Computed values

With RPBE on r2SCAN geometries, we obtain for sodium impurity atoms dissolved in AlRh (space group Pm-3m, no. 221) (Δμi ≤ 0 and vacancy E_f ≥ 0 as the only bounds on the rich limits, no limits from other compounds) (remark: the same calculation in r2SCAN missed its lab check; this route is in doubt) an equilibrium activation energy of diffusion by Rh vacancies, from its most stable site (Rh-rich) of 7.67 eV, an equilibrium activation energy of diffusion by Al vacancies, from its most stable site (Rh-rich) of 2.05 eV, an equilibrium activation energy of diffusion by Rh vacancies, from its most stable site (Al-rich) of 3.01 eV and an equilibrium activation energy of diffusion by Al vacancies, from its most stable site (Al-rich) of 3.73 eV.